WC predicts that InGaNSb (space group R3m) has a density of states within about 0.2 eV of the Fermi energy of 0.211 states/eV per atom.
TPSS predicts that zirconium titanium nitride (ZrTi₂N₃) (space group P-3m1, no. 164) (+3% (10-10) biaxial strain) has a density of states within about 0.2 eV of the Fermi energy of 0.393 states/eV per atom.
PBE predicts that a sheet of VNbS4 has a density of states within about 0.2 eV of the Fermi energy of 0.449 states/eV per atom, a spin polarisation near the Fermi level of -28.54 % and a largest on-site spin moment of 1.033 Bohr magnetons.
PBEsol gives ordered Mg₀.₇₅Zn₀.₂₅Te (space group Pm-3m, no. 221) (remark: doubtful) a density of states within about 0.2 eV of the Fermi energy of 0.176 states/eV per atom.